Computed values

hexagonal N3ScZn3 [#194]
functional: DD-r2SCANH with spin-orbit coupling
excess of the least direct gap over the band gap by DD-r2SCANH: 0.00 eV

trigonal Al2O6W [#150]
functional: DD-r2SCANH with spin-orbit coupling
excess of the least direct gap over the band gap by DD-r2SCANH: 0.00 eV

rhombohedral CuErO2 [#166]
functional: DD-r2SCANH
remark: 4f levels left out
excess of the least direct gap over the band gap by DD-r2SCANH: 0.08 eV

alpha-quartz O2Si [#152]
functional: DD-r2SCANH
excess of the least direct gap over the band gap by DD-r2SCANH: 0.31 eV

Y2Mo3O12 [C2/c]
functional: DD-r2SCANH with spin-orbit coupling
excess of the least direct gap over the band gap by DD-r2SCANH: 0.05 eV

Mg15Te4Se11 [P-3m1]
functional: DD-r2SCANH with spin-orbit coupling
excess of the least direct gap over the band gap by DD-r2SCANH: 1.01 eV

monoclinic Cu2S5Sr2Th [#12]
functional: DD-r2SCANH with spin-orbit coupling
excess of the least direct gap over the band gap by DD-r2SCANH: 0.13 eV

cubic F6GaNaRbTl [#216]
functional: DD-r2SCANH with spin-orbit coupling
excess of the least direct gap over the band gap by DD-r2SCANH: 0.06 eV